{"formula": "near-interface V_O–F defect in the Al₂O₃/GaN(0001) stack", "case": "4.8 Å into the amorphous Al2O3 from interface 1, the Ga face, (0001), of GaN against Al2O3", "xc": "HSE06", "remark": "one site in one model; not checked against measurements", "F dissociation energy to an interstitial site 5.2 Å into a-Al₂O₃, EF at the GaN CBM (positive if bound) [eV]": 0.34}